DFT results

α-cristobalite SiO2(101) with 4.9 single Si-OH groups per nm², reaction O-Mo(NtBu)2(NMe2)* + H → O-Mo(NtBu)2(NMeCH2)* + H2 (hydrogen abstraction by a radical; following O-H* + Mo(NtBu)2(NMe2)2 → O-Mo(NtBu)2(NMe2)* + HNMe2; the grafted Mo is bonded to one O of the surface), surface cell area 1.63 nm² by HSE06-D3(BJ)//r2SCAN+rVV10 (remark: not checked against measurements; no saddle was found) → overall barrier (largest rise from any state to a later one, desorption included) 0.07 eV
low-density a-InGaZnO4 model with ρ = 5.24 g·cm⁻³, pristine, quenched model 3 by HSE06 ΔSCF on r2SCAN geometries (remark: such values missed their lab check; a learned potential made the glass) → change in the mean binding-energy difference O 1s less In 3d (relative to crystalline In2O3) 0.26 eV, change in the mean binding-energy difference O 1s less Ga 2p (relative to crystalline β-Ga2O3) -0.20 eV, change in the mean binding-energy difference O 1s less Zn 2p (relative to crystalline ZnO) -0.21 eV
gaseous SbCl2I, name: dichloroiodoantimony by ωB97M-V//ωB97X-D3(BJ) → I 5p share of the orbital emptied by vertical ionization 71 %, Cl 3p share of the orbital emptied by vertical ionization 11 %, Sb 5p share of the orbital emptied by vertical ionization 9 %, Sb 5s share of the orbital emptied by vertical ionization 8 %, root-mean-square radius of the orbital emptied by vertical ionization 2.1 Å
the gas-phase dissociative electron attachment e⁻ + B(NH2)2 → B(NH2) + NH2⁻ by CCSD(T)//ωB97X-D3(BJ) (remark: not checked against measurements) → thermochemical threshold energy at 0 K 3.06 eV
gaseous RhCl2 by PW6B95-D3(BJ)//ωB97X-D3(BJ) (remark: the doublet is spin-contaminated, so the true gap may be twice this) → energy of the doublet relative to the quartet 37.3 kJ/mol
Ir_i in amorphous HfSiO4, most stable site in each amorphous cell, cell-averaged by r2SCAN (remark: not checked against measurements; a learned potential made the glass) → transition level above valence band (+3/+2) 1.28 eV, transition level above valence band (+2/+1) 1.62 eV, transition level above valence band (+1/0) 2.55 eV, transition level above valence band (0/-1) 2.67 eV
gaseous AlCl2(dmp), name: dichloro(3-dimethylaminopropyl)aluminium by binary-encounter-Bethe (BEB) theory on Hartree-Fock orbitals with an ωB97M-V threshold (remark: not checked against measurements) → peak total electron-impact ionization cross section 23.3 Å², electron energy at the peak of the ionization cross section 74 eV
lanthanum and niobium co-doped tetragonal-phase HfO2 (P42/nmc), at 6.25% and 6.25% of cation sites, respectively, Hf28La2Nb2O64 SQS supercell, one configuration, matched to the polar phase's (001) plane at -2% biaxial strain, own lowest-energy orientation by r2SCAN+rVV10 (remark: not checked against measurements; the tetragonal cell is distorted, and is tetragonal only on average) → mean optical permittivity 4.77
slab model of the monoclinic Hf0.5Zr0.5O2 (011) surface (P21/c, free-standing, 3 cation layers), bare, with alternating planes of hafnium and zirconium by r2SCAN+rVV10 (remark: not checked against measurements) → polar displacement of the cations relative to the anions in the film's middle (in-plane magnitude) 0.075 Å, polar displacement of the cations relative to the anions in the film's middle (out-of-plane magnitude) 0.001 Å
MnP-type RhSb, crystal structure from r2SCAN, cell edges b, a, c in order of increasing length by PBEsol → mean Fermi velocity 4.90 ×10⁵ m/s
a shorted capacitor of polar (Pca21) Hf0.5Zr0.5O2 (111) between Pt(111) electrodes, 4 cation planes thick, ordered alloy, fcc Pt strained to fit the film, abrupt single-domain model, polarization counted from cubic fluorite, at the interface that the polarization points away from by r2SCAN+rVV10 (remark: not checked against measurements; an electrode reconstructed) → areal density of contacts from the film's O to the electrode's Pt 6.6 per nm², shortest length of contacts from the film's O to the electrode's Pt 2.02 Å, mean length of contacts from the film's O to the electrode's Pt 2.10 Å, areal density of contacts from the film's Hf to the electrode's Pt 13.3 per nm², shortest length of contacts from the film's Hf to the electrode's Pt 3.05 Å, mean length of contacts from the film's Hf to the electrode's Pt 3.45 Å
amorphous TiO2 with 4.1 OH per nm², reaction [C6H6N]* + MoCl5 → Cl* + [C6H6N]MoCl4 at a full inhibitor layer of aniline (bound by aniline + OH* → C6H6N* + H2O; 2.7 per nm²), 1.46 nm² cell, gas at 10 Pa by transition-state theory on HSE06-D3(BJ)//r2SCAN+rVV10 (remark: not checked against measurements; from a constrained structure, not a true saddle; one patch of a glass that a learned potential made; the products lie above the transition state; with estimated vibrations) → log10 of the reaction probability per collision (400 °C) 0.0